Calculations on a substitutional nitrogen impurity (N_O) in low-density (5.53 g cm⁻³) amorphous InGaZnO4 (O site with Ga–O = 1.85 Å and Zn–O = 1.87, 1.97 Å before defect formation) with HISS (remark: a learned potential made the glass; not checked against measurements, and a related check on crystals missed; one site in one model) yield a transition level (+/-) below E_c of 0.80 eV and a transition level (+/-) above E_v of 2.76 eV.

With transition-state theory on ωB97M-V//r²SCAN+rVV10, we obtain for the etch step (*O)3Si(OH) + HF(g) + H2O(g) → (*O)3SiF + H2O(g) + H2O(g) (HF replacing OH, with H2O as the proton's relay) on a-SiO2 with 4.1 OH/nm² (at one SiO₄ unit with initial-state Si–O distances of 1.60, 1.63, 1.64 and 1.64 Å, lateral cell area 1.45 nm²) (remark: r2SCAN+rVV10 missed its lab check on barriers; one patch of a glass that a learned potential made; one site of one small amorphous model; the products lie above the transition state; the surface is metastable, as it has a lower form) a common logarithm of the elementary-step rate constant in s⁻¹ at 25 °C, referenced to the adsorbed state of -0.8, a common logarithm of the elementary-step rate constant in s⁻¹ at 250 °C, referenced to the adsorbed state of 4.7 and a common logarithm of the elementary-step rate constant in s⁻¹ at 600 °C, referenced to the adsorbed state of 7.7.